{"formula": "Ge4PdPt", "sg": "P4/mmm", "xc": "hybrid DFT (HSE06)", "calculated band-gap energy [eV]": 0.0}
{"formula": "CN2Nb3Ta3", "sg": "P3m1", "xc": "PET-OMAD-S (machine-learned potential)", "G_Hill [GPa]": 90.74, "isotropic Young's modulus in the Voigt–Reuss–Hill (VRH) scheme [GPa]": 241.2, "elastic stiffness constant C11 [GPa]": 385.6, "elastic stiffness constant C12 [GPa]": 133.2, "elastic stiffness constant C13 [GPa]": 172.1, "elastic stiffness constant C33 [GPa]": 390.3}
{"formula": "BaCuSe3Y", "sg": "Cmcm", "case": "-3% isotropic strain within the (001) plane", "xc": "DFT-PBEsol", "energy relative to the unstrained structure [meV atom⁻¹]": 17.31, "avg. in-plane stress (+ = tension) [GPa]": -3.941}
{"formula": "RbS2Tl3", "sg": "P-4m2", "case": "at 0.5 gigapascals", "xc": "DFT (r2SCAN)", "unit cell dimension a [angstrom]": 5.230, "lattice constant c [angstrom]": 7.367, "D_calc [g cm⁻³]": 6.285, "mean nearest-neighbour distance [angstrom]": 3.191, "mean bond length between the Tl site and its 4 nearest neighbours [angstrom]": 3.191}